Calculated properties

Q: What does rVV10 give for the neutral N vacancy (V(N)) (site 9 of 9) in BiN9 (space group P-1) (40-atom host supercell)?
A: The calculated widest gap near the Fermi level is 1.738 eV and the calculated gap between filled and empty levels is 0.081 eV.

Q: What does SevenNet-l3i5 (machine-learned potential) give for a Nb5W4(100) slab (space group I4/mmm) (9.7 Å thin film)?
A: The surface energy is 4.04 J/m².

Q: What does PET-OMat-S (machine-learned potential) give for the neutral Al vacancy (V(Al)) in Zr5Al2Sb (space group Fmmm) (32-atom supercell, referenced to the pure elements)?
A: The formation energy is 2.46 eV.

Task: estimate the HSE06 result for a Ni4Cu(110) slab (space group I4/m) (7.8 Å thin film) (remark: doubtful: it includes the strain energy of another functional's geometry).
Answer: surface energy 1.54 J/m²

Task: estimate the r²SCAN+D3(BJ)-ATM result for neutral antisite Pt on the Rh sublattice (Pt(Rh)) (next to 3 Ga, 1 Pt and 8 Rh) in Rh6PtGa (space group C2/m) (32-atom supercell, referenced to the pure elements).
Answer: formation energy -0.04 eV

Task: estimate the r²SCAN result for In5N3As2 (space group R-3m).
Answer: density of states within about 0.2 eV of the Fermi level 0.241 states/eV per atom

Q: What does r²SCAN give for an As-for-Se substitution (As(Se)) in Mg2ZnSSe2 (space group Cmc2_1) (on 1 of 16 sublattice sites)?
A: The calculated widest gap near the Fermi level is 2.049 eV and the calculated gap between filled and empty levels is 0.747 eV.

Q: What does MACE-MPA-0+D3(BJ) (machine-learned potential) give for MgTiIrGa (space group F-43m)?
A: The shear modulus (Hill average) is 66.99 GPa, the Young's modulus (Hill average) is 180.2 GPa, the elastic constant C11 is 230.4 GPa, the elastic constant C12 is 175.2 GPa, the elastic constant C44 is 119.4 GPa and the Poisson's ratio (Hill average) is 0.345.

Task: estimate the PBEsol result for a Pb-for-Sn substitution (Pb(Sn)) in U2Ru2Sn (space group P4/mbm) (on 1 of 6 sublattice sites).
Answer: substitution energy 0.82 eV

Q: What does HSE06 give for the (10-10) surface of LiOsF6 (space group R-3) (4.6 Å film)?
A: The surface energy is 0.15 J/m².

Task: estimate the r²SCAN result for a Si-for-As substitution (Si(As)) in LaAuAs (space group P6_3/mmc) (on 1 of 8 sublattice sites).
Answer: substitution energy 0.15 eV

Q: What does r²SCAN+SOC give for a neutral native Te interstitial (Te(i)) in La3Bi2Te (space group P-3m1) (24-atom supercell, referenced to the pure elements) (remark: doubtful: it includes the strain energy of another functional's geometry)?
A: The formation energy is 1.67 eV.

Q: What does HISS give for the (110) surface of Fr2NbBr6 (space group Fm-3m) (11.4 Å film)?
A: The work function is 4.73 eV.

Q: What does PBEsol0 give for an As-for-Se substitution (As(Se)) (site 1 of 3) in Hg2Zn6S5Se3 (space group R3m) (on 1 of 9 sublattice sites)?
A: The calculated widest gap near the Fermi level is 0.702 eV and the calculated gap between filled and empty levels is 0.000 eV.

Task: estimate the optB88-vdW result for a 2D sheet of NbWS3Se (space group Pm) (2-layer) (remark: doubtful).
Answer: work function 5.76 eV

Q: What does PBEsol give for the (110) surface of SrY4In5 (space group P4/mmm) (8.0 Å film)?
A: The surface energy is 0.91 J/m².